First-principles data

Compound & Symmetry & Case & Method & Density of states within about 0.2 eV of the Fermi level [states/eV per atom] \\
\hline
In3AlN2Sb2 & Pmm2 & -2.4% uniaxial strain along [010], other dimensions held & PW91 & 0.353 \\